| formula | symmetry | case | method | remark | result |
|---|---|---|---|---|---|
| GaPt2Sc2 | - | (100)-oriented slab, ≈8-Å-thick layer, indices in the ordered crystal's lattice basis | HSE06 | - | density of states within about 0.2 eV of the Fermi level 0.523 states/eV per atom |
| Sn2Au3Yb2 | C2/m | neutral Yb vacancy defect (next to 7 Au, 6 Sn and 1 Yb), 42-atom supercell, referenced to the pure elements | r2SCAN | doubtful | formation energy 2.72 eV |
| AlGa2PAs2 | Imm2 | - | PBEsol | doubtful | mean electronic relative permittivity 11.53; long-wavelength refractive index (mean over directions) 3.396 |
| Cd3La | P63/mmc | - | r2SCAN | - | density of states within about 0.4 eV of the Fermi level 0.670 states/eV per atom |